Calculated properties

| Compound | Space group | Case | Method | Remark | Result |
|---|---|---|---|---|---|
| AlIn₂PSb₂ | Cm | +1.6% biaxial strain in the (001) plane | SCAN | doubtful: the gap is so narrow that the bands may be crossed or inverted | computed lowest direct band-gap energy E_dir 0.082 eV |
| SnAu₂Ag | Pmm2 | +2.4% uniaxial strain along [010] | r2SCAN+rVV10 | - | computed E_gap 0.00 eV |
| NbSbO₅ | Cc | - | r2SCANh | - | computed E_gap 3.38 eV |
| PdCo | R3̄m | -1.5% uniaxial strain along [0001] | MACE-MPA-0 (machine-learned potential) | - | mean atomic volume 13.4 Å3/atom |